Simulation summary

Formula	Symmetry	Theory	Formation energy [eV/atom]
Cr4Mo3	I4/mmm, no. 139	r2SCAN meta-GGA	0.24